{"compound": "Ag₂GeF₈", "space_group": "C2/m, no. 12", "method": "r²SCAN+rVV10 and HSE06", "highest LO frequency of the IR-active modes [1/cm]": 665}